crystal, space group, system, functional, remark, result, experiment
orthorhombic SnS(110), #62, -, r²SCAN, -, E_surf 0.28 J/m^2, -
HfMgF6, #148, -, r²SCAN, -, mean atomic volume 15.0 A^3/atom, -
BaGd2O4, Pnma, -, r²SCAN, -, ΔE_f -3.48 eV atom⁻¹, -
MgSiP2, Pna21, interstitial H, "r2SCAN+rVV10, against HSE06's band edges", -, E_C − E_D 0.98 eV; acceptor ionisation energy (E_A − E_V) 1.55 eV; depth of the deepest CTL from the closest band edge 0.98 eV; defect formation energy of interstitial hydrogen in the +1 charge state for E_F at the top of the valence band 0.20 eV, -
Ir3O6(O2), P21/c, (100) surface, r²SCAN, "on (100), nearest to O", r²SCAN barrier height E_b for dissociative chemisorption of gaseous H2O 0.34 eV, -
TaAuCu2Te4, #111, -, r2SCAN+rVV10, -, bulk modulus 37 GPa, -
BiLaCaSrO6, #7, -, HSE06, -, calculated direct band gap 4.13 eV; calculated energy gap including spin-orbit interaction 3.94 eV, -
MoB4, #164, -, r2SCAN+rVV10, -, mass density 5.40 g cm⁻³; E_hull (compound itself excluded from the hull) 12 meV atom⁻¹; energy of cohesion 6.50 eV atom⁻¹; D(E_F) 0.17 per eV per atom, MoB4 (hexagonal): density = 6.18 g/cm³ (theoretical density)
V2MgO5, #63, -, r2SCAN+U+rVV10, -, net spin moment 0.00 μ_B/atom, -
Ru4Cr4La7SrO24, #1, -, r²SCAN, -, shear modulus 77 GPa; modulus of elasticity 204 GPa, -
Li2SbAsO4F4, #2, -, G₀W₀@r2SCAN (with r2SCAN's spin-orbit coupling added), -, calculated smallest direct gap from G0W0 with spin-orbit coupling 5.59 eV; calculated G0W0+SOC direct–fundamental gap difference 0.04 eV, -
Ta3CdBaTl3O14, #166, -, PBEsol, -, mass density 9.13 g cm⁻³; E_hull (compound itself excluded from the hull) 36 meV atom⁻¹, -